Calculated properties

Calculations on a (110)-oriented surface of MoMnFeAl (F-43m, no. 216) (6.1 Å film) with DFT (PBEsol) yield an average nearest-neighbor distance ⟨dNN⟩ of 2.460 Å, a film thickness measured between the outermost atomic centers of 4.484 Å and a minimum interatomic distance of 2.401 Å. Calculations on a (010)-oriented surface of Ag5F6 (C2/m, no. 12) (14.6 Å film) with DFT (PBEsol) yield an average nearest-neighbor distance ⟨dNN⟩ of 2.215 Å, a film thickness measured between the outermost atomic centers of 13.02 Å and a minimum interatomic distance of 2.054 Å. With r2SCAN meta-GGA, we obtain for a (010)-oriented surface of Rh5Sn (Cmmm, no. 65) (5.8 Å film) an average nearest-neighbor distance ⟨dNN⟩ of 2.692 Å, a film thickness measured between the outermost atomic centers of 3.743 Å and a minimum interatomic distance of 2.692 Å. With r2SCAN meta-GGA, we obtain for the (110) surface of WRuGe2 (Fm-3m) (6.5 Å film) an average nearest-neighbor distance ⟨dNN⟩ of 2.578 Å, a film thickness measured between the outermost atomic centers of 4.593 Å and a minimum interatomic distance of 2.481 Å. Calculations on a (10-10)-oriented surface of HfCu2Al (P63/mmc, no. 194) (7.2 Å film) with r2SCAN meta-GGA yield an average nearest-neighbor distance ⟨dNN⟩ of 2.494 Å, a film thickness measured between the outermost atomic centers of 5.832 Å and a minimum interatomic distance of 2.406 Å. With r2SCAN meta-GGA, we obtain for the (10-11) surface of Sn4Bi2P (R-3m) (7.4 Å film) an average nearest-neighbor distance ⟨dNN⟩ of 2.851 Å, a film thickness measured between the outermost atomic centers of 5.939 Å and a minimum interatomic distance of 2.561 Å. Calculations on a (101) film of Sr2Ag (about 10 Å thick, with La for the outermost Sr) with DFT (PBEsol) yield an average nearest-neighbor distance ⟨dNN⟩ of 3.119 Å, a thickness between the outermost atoms of 8.079 Å and a nearest-neighbour distance from a substitution site to the rest of the slab of 2.997 Å. Calculations on a (11-20)-oriented surface of RbMgCrF6 (P312, no. 149) (7.8 Å film) with HSE06 hybrid DFT yield an average nearest-neighbor distance ⟨dNN⟩ of 1.963 Å, a film thickness measured between the outermost atomic centers of 7.436 Å and a minimum interatomic distance of 1.803 Å.